Calculated properties

[r2SCAN] zinc blende indium arsenide in F4̄3m, No. 216, fluorine interstitial defect, charge -1 (remark: the host's gap nearly or wholly closes in this functional): spring constant for stretching between fluorine and the closest indium atom = 0.0 eV/Å², radial force constant kr between F and each of the 2nd to 4th closest neighbouring In atoms = 0.0 eV/Å², k_stretch(F–As) for the 6 nearest As atoms = 1.2 eV/Å²